First-principles data

Q: What does transition-state theory on r2SCAN+rVV10 give for the reaction Hf(NMe2)4 → Hf(NMe2)3* + NMe2* (Hf(NMe2)4 = tetrakis(dimethylamido)hafnium) on Mo(110), with half a layer of O in threefold hollows (2×1) (1.12 nm² cell, gas at 10 Pa) (remark: this method missed its lab check on sticking probabilities; from a constrained structure, not a true saddle; the adsorbed molecule has a nearly broken bond; with estimated vibrations)?
A: The log₁₀ of the Arrhenius prefactor for the surface reaction starting from the adsorbed state, in s⁻¹, at 250 °C is 12.6 and the common logarithm of the forward reaction rate coefficient (per second, from the adsorbed state) at 250 °C is -22.6.

Task: estimate the transition-state theory on r2SCAN+rVV10 result for the reaction N-H* + MoCl5 → N-MoCl4* + HCl at a full inhibitor layer of octylphosphonic acid (bound by OctPO3H2 + NH2* → PC8H18O3* + NH3; 4.3 per nm²), less one molecule per cell, on a-Si3N4 with an areal density of 4.3 per nm² for NH2 and 4.3 per nm² for NH (1.16 nm² cell, gas at 10 Pa) (remark: not checked against measurements; a higher saddle may lie on the way; from a constrained structure, not a true saddle; its edge-sharing tetrahedra may be unusually reactive; one patch of a glass that a learned potential made; the reference layer relaxed to a lower form; the slab has a lower form; with estimated vibrations).
Answer: log₁₀ of the Arrhenius prefactor for the surface reaction starting from the adsorbed state, in s⁻¹, at 400 °C 10.7 and common logarithm of the forward reaction rate coefficient (per second, from the adsorbed state) at 400 °C -14.6